Simulation summary

Formula  Space group  System  Theory  Remark  Result
Rb₂ThAg₂Se₄  #12  -  r2SCAN+D3(BJ)  doubtful: it includes the strain energy of another functional's geometry  ΔHf -1.32 eV per atom
Co₂₁B₆Sn₂  #225  Cu on the Co site (CuCo) (12-fold site), substitution level 1/21  DFT-PBEsol  -  DOS within ~0.4 eV of EF 1.086 states/eV per atom; spin polarisation of the electronic states near the Fermi level -40.17 %; net spin magnetic moment per cell 17.76 μB; maximum local spin moment 1.209 μB
Lu₄Zr₃O₁₂  #2  neutral Zr monovacancy (VZr) (site 1 of 2), 38-atom supercell, referenced to the pure elements  MACE-MPA-0 (machine-learned potential)  -  ΔEf 15.25 eV
Pt₃AuB₄  #21  -  DFT-r2SCAN  -  avg. distance from Au to its 4 NNs 2.258 angstrom
FrCdCl3  P63/mmc  Te substituting for Cl, 1 in 18  DFT-r2SCAN  -  cell parameter a 7.545 angstrom; c 6.562 angstrom; average distance from the impurity site to the 2 nearest atoms 2.870 angstrom; relative variation of the volume per atom 2.759 %
FeSc₂Ge₂  #71  -  DFT-HSE06  -  net magnetization 0.46 μ_B/atom
Mg₂Cr₂O₇  #12  -  DFT-r2SCAN  -  net magnetization 0.18 μ_B/atom
Li₄SeO₅  #15  Nb on the Se site (NbSe), substitution level 1/4  DFT-r2SCAN  -  energy of substitution -5.67 eV
Y3VPd12  P4/mmm  neutral Y vacancy (site 2 of 2), 32-atom cell  BEEF-vdW  -  DOS within ~0.4 eV of EF 0.732 states/eV per atom
MgTiCuIn  -  (110) slab, thickness of about 11 Å, with substitution of the outermost In by Sn  DFT-HSE06  -  net magnetization 0.33 μ_B/atom
CdZn₂S₂Se  #160  neutral Se monovacancy (VSe), 24-atom supercell, referenced to the pure elements  optB88-vdW  doubtful: it includes the strain energy of another functional's geometry  ΔEf 1.26 eV
ZnSnBi₂  #122  -  HSE12s  -  theoretical VBM–CBM gap 0.00 eV
Mg₂RhAl₃  #166  -  DFT (LDA)  doubtful: it includes the strain energy of another functional's geometry  ΔHf -0.42 eV per atom
CaLa₂Cu₄Si₄  #71  neutral La monovacancy (VLa), 33-atom supercell, referenced to the pure elements  DFT-HSE06  doubtful: it includes the strain energy of another functional's geometry  ΔEf 4.93 eV
SrPdTe  #187  (112̄0) facet, 9.2 Å thick film  MVS  -  theoretical VBM–CBM gap 1.06 eV
beta-Cr₂N  -  Al on the Cr site (AlCr), substitution level 1/18  DFT (LDA)  doubtful: it includes the strain energy of another functional's geometry  energy of substitution 0.11 eV